Simulation summary

Q: What does SevenNet-0 (machine-learned potential) give for Ni1 O6 P2 (P-31m) (remark: not the ground state)?
A: The bulk modulus is 176 GPa.

Q: What does TASK give for Se1 Zn1 (under biaxial strain of +2% in the (111) plane)?
A: The computed band gap is 2.5 eV.
In the lab, unstrained Se1 Zn1 (sphalerite, F-43m) shows a band gap of 2.58 eV (at Γ).

Task: estimate the GGA-PBE result for As1 Nb2 P1 (Pc) (uniaxial strain ε = +0.5% along [010]).
Answer: energy relative to the unstrained cell 0.390 meV/atom and uniaxial stress, positive in tension 1.611 GPa

Q: What does PBE+U give for Mn2 O10 Sr4 V1 (I4/mmm)?
A: The lattice constant a is 3.912 Å and the lattice constant c is 27.88 Å.

Task: estimate the GGA-PBE result for CsCl-type RuNb (remark: doubtful: the cell is unstable against strain in DFT).
Answer: elastic constant C11 155.1 GPa, elastic constant C12 269.7 GPa and elastic constant C44 65.23 GPa

Q: What does vdW-DF-C09 give for Zr4WC5 (R-3m) (+2% biaxial strain in the (0001) plane)?
A: The volume is 13 Å³/atom.

Q: What does PET-MAD-S 1.6 (machine-learned potential) give for GaAl3Sb4 (Pmm2)?
A: The volume is 28 Å³/atom.

Task: estimate the HSE result for rutile TiO2.
Answer: computed band gap 3.4 eV
When it is measured, the band gap is 3.0 eV (rutile).